Computed values

- S-substituted AlAs (F-43m, 1.56% S occupancy on the As site, 3.4×10²⁰ cm⁻³), periodic dopants in the neutral charge state, lattice vectors of the r2SCAN-relaxed undoped host, spin-orbit effects omitted: HSE06 on r²SCAN geometries (remark: not checked against measurements) band velocity relative to the undoped band's (corrected for the array's band folding, at the Fermi surface) 1.01, spectral weight kept by the unfolded band (at the Fermi surface) 96 %, share of the band on S (at the Fermi surface) 2.3 %, share of the band on the replaced atom before doping (at the Fermi surface) 0.6 %
- isolated Ir adatom at the A step of stepped Pd(111) (square microfacet): PBEsol (remark: the same calculation in r2SCAN+rVV10 missed its lab check on metal adatoms; functionals disagree on its spin; one such structure, met by chance) adsorption energy from the free atom, once it has entered or rearranged the surface -7.207 eV
- P21/c Hf0.25Zr0.75O2 with 6.25% of the cations replaced by La, charge-balanced by O vacancies at 1.56% site concentration, fully relaxed, single Zr23Hf7La2O63 SQS: PBEsol (remark: not checked against measurements) shortest edge of the pseudocubic cell 5.142 Å, middle edge of the pseudocubic cell 5.243 Å, longest edge of the pseudocubic cell 5.300 Å
- zinc-blende-type AlN alloyed with Ca and Ge at cation fractions of 4.17% and 4.17%, respectively, fully relaxed, single Al44Ca2Ge2N48 SQS: LDA (remark: not checked against measurements) energy relative to the wurtzite phase 58.7 meV per formula unit
- B-Nb2O5 (C2/c), Br on O's site, on the 4e site with 2 Nb neighbours at a mean 1.93 Å, in the growth that favours it most, with chemical potentials relative to the elements of -1.08 eV for Br and -3.19 eV for O: r²SCAN with HSE06 band edges + a polaron self-interaction correction (remark: not checked against measurements) formation energy with Fermi level at valence band top (charge 0) 2.34 eV
- (Ni_WV_Se) pair in suspended monolayer 2H-WSe2: r²SCAN+rVV10 most stable charge with Fermi level in mid gap 0.00 e
- reaction Ir(MeCp)(chd)* → Ir(MeCp)* + chd* on Ir(211) precovered with 1.6 (MeCp) per nm², 1.82 nm² cell, chd: 1,3-cyclohexadiene: harmonic transition-state theory on optB88-vdW//rev-vdW-DF2 (remark: the same calculation in rev-vdW-DF2 missed its lab check on clean surfaces' barriers; may be too fast, as any rise to the separated fragments isn't counted) log10 of the reaction probability per collision from the gas (300 °C, if the layer doesn't block it) 0.0
- (2,4-dimethylpentadienyl)(ethylcyclopentadienyl)ruthenium adsorbed on bare α-MoO3(010), coverage 0.77 per nm², intact: r²SCAN+rVV10 (remark: the gap nearly closes, so it's sensitive to the cell and method) deformation energy of the surface 0.11 eV, deformation energy of the adsorbate 0.30 eV, interaction energy of the deformed adsorbate and surface -1.52 eV, nonlocal dispersion term of the adsorption energy -0.51 eV
- gaseous YCl3(py), name: trichloro(pyridine)yttrium: ωB97X-D3(BJ) shortest Y-Cl distance (center to ligand) 2.456 Å, longest Y-Cl distance (center to ligand) 2.467 Å, Y-N distance 2.393 Å, smallest Cl-Y-Cl angle 116 degrees, largest Cl-Y-Cl angle 121 degrees, smallest Cl-Y-N angle 97 degrees
- Mo(211) + 16.5 Br/nm² (adsorbed on the bare surface), removal of one surface atom as MoBr4(g), 0.97 nm² supercell: r²SCAN+rVV10 (remark: not checked against measurements; a rebuilt layer, which a real surface needn't reach; an upper bound; r2SCAN+rVV10's magnetism here may be an artefact) removal energy (at the easiest site found, with any ligands taken from the surface) 1.86 eV
- bare tetragonal SrTiO3(001), SrO-ended, ordered monolayer of the thiol C8H18S (R-SH → RS* + H*, R = octyl, H* on a surface anion), packing density 3.3 molecules/nm², 1 per supercell: BEEF-vdW on rev-vdW-DF2 geometries (remark: this kind of calculation missed its lab check; such changes were mostly too negative) change in work function on coating (the step in the vacuum level, with no band bending) 2.53 eV
- SiO2(101) (α-cristobalite, single SiOH: 4.9 nm⁻²), C atom (in a molecule with no bond to the surface; bonded to 3 H and C; C-C 1.52 Å) of intact adsorbed Zr(NEtMe)4, coverage = 0.61/nm2: r²SCAN ΔSCF on r²SCAN+rVV10 geometries (remark: not checked against measurements; at best metastable, as a reacted form is lower) core-level C 1s binding-energy shift (relative to C bonded to 3 H and C in gaseous Zr(NEtMe)4) 0.39 eV, initial-state part of the C 1s shift (relative to C bonded to 3 H and C in gaseous Zr(NEtMe)4) 0.94 eV, final-state (screening) part of the C 1s shift (relative to C bonded to 3 H and C in gaseous Zr(NEtMe)4) -0.55 eV